First-principles data

crystal & symmetry & case & theory & remark & result & experiment \\
\hline
Sc2Zr2Tl4C3(0001) slab & P-3m1, No. 164 & - & r2SCAN meta-GGA & - & surface energy σ 0.18 J/m2 & - \\
MoO3 & Pcca, No. 54 & - & r2SCAN meta-GGA & - & heat of formation -2.06 eV atom⁻¹ & MoO3 (Pnma): formation enthalpy -174 kcal/mol (298 K) \\
CsLi6Ti12B32 & P6/mmm, No. 191 & - & r2SCAN meta-GGA & - & V/N 10.1 Å³ per atom & - \\
CaMn3O6 & P21/c, No. 14 & - & r²SCAN+U & - & total magnetic moment per atom 0.00 μB/atom & - \\
Cs2BeI4 & C2/m, No. 12 & - & r²SCAN+rVV10 & - & computed VBM–CBM gap 4.07 eV & - \\
BiIn2O3F3 & Pbcm, No. 57 & - & r²SCAN+rVV10 & - & V/N 13.2 Å³ per atom & - \\
Al7As3P2S3 & Pmc21 & - & r²SCAN+rVV10 & - & V/N 22.0 Å³ per atom & - \\
Ca3HfSnO7(010) slab & Pmc21, No. 26 & - & r2SCAN meta-GGA & - & surface energy σ 1.26 J/m2 & - \\
hafnon (HfSiO4) & - & - & r2SCAN meta-GGA & - & hole self-trapping energy 0.36 eV; self-trapped hole (STH) level above Ev 1.36 eV & - \\
Tl3CdBr2Cl3 & C2/m, No. 12 & - & r²SCAN+rVV10 & - & computed minimum direct band gap 2.72 eV & - \\
Ba8MgMn2Pd8Zn & P2/m, No. 10 & - & r²SCAN+rVV10 & - & maximum on-site magnetic moment 4.12 μ_B; saturation magnetization 0.00 T; absolute spin polarisation at the Fermi level 0.00 %; energy of the lowest non-ferromagnetic order relative to the ferromagnetic state -41 meV per magnetic atom & - \\
Cu4TiS4 & I-42m, No. 121 & - & r²SCAN+rVV10 & - & mass per unit volume 4.68 g/cc; E_hull (compound itself excluded from the hull) -39 meV atom⁻¹; cohesion energy 4.47 eV atom⁻¹ & - \\
KNdCuWO6 & P21/m, No. 11 & - & HSE06 hybrid DFT & 4f moments left out & maximum on-site magnetic moment 0.76 μ_B; saturation magnetization 0.00 T; energy of the lowest non-ferromagnetic order relative to the ferromagnetic state -5 meV per magnetic atom & - \\
Mg2Rh2Al(001) slab & I4/mmm, No. 139 & sites: 2 & the study of adsorption in the RPA (on RPBE's orbitals and structures) & - & RPA site-preference energy of CO (top minus best other site) -0.30 eV & - \\
NiHfTi12O28 & C2/m, No. 12 & - & r²SCAN+U & - & heat of formation -3.12 eV atom⁻¹ & - \\
LiCu4In & F-43m, No. 216 & face: (1 0 0) & r2SCAN meta-GGA & - & weighted surface energy of the Wulff shape 1.25 J/m2; equilibrium morphology flatness 1; crystal elongation from the Wulff construction 1; sphericity Ψ of the equilibrium particle shape 0.97; formation energy E_f of 5 nm NPs 0.034 eV atom⁻¹; {100} Wulff area fraction 23 % & - \\
wurtzite-derived Zn2SbN3 & Cmc21, No. 36 & - & r²SCAN+rVV10 & - & total magnetic moment per atom 0.00 μB/atom & - \\
LiSnP & R3m & - & r²SCAN+rVV10 & - & total magnetic moment per atom 0.00 μB/atom & - \\
Sr16Ti6IrNbO32 & P-1 & - & r²SCAN, averaged at 300 K & - & ⟨mh*⟩ 9.92 m_0 & - \\
Bi2GeWO8 & P-1, No. 2 & - & r2SCAN meta-GGA & - & V/N 12.6 Å³ per atom & - \\
PbLu6Bi9Te24 & R3m, No. 160 & - & r²SCAN+rVV10 & - & bulk modulus K 31 GPa & - \\
LaMg2TaO6 & P42/n & (001) surface, against: GaAs & HSE06, as a correction to r²SCAN & about 1.8 eV more on a face of like energy & ionisation energy calculated with HSE06 6.09 eV; depth of the HSE06 conduction band minimum below the vacuum level 0.47 eV & - \\
CaNbF6 & R-3m, No. 166 & - & r2SCAN meta-GGA & - & mass per unit volume 2.71 g/cc; E_hull (compound itself excluded from the hull) 28 meV atom⁻¹; cohesion energy 5.35 eV atom⁻¹ & - \\
V4O & P4/nmm & - & r2SCAN meta-GGA & - & maximum on-site magnetic moment 1.62 μ_B; saturation magnetization 0.00 T; absolute spin polarisation at the Fermi level 0.00 % & - \\